Calculations on trigonal As3Ga4N (#156) with PBEsol yield a volume per atom of 19.7 A^3/atom.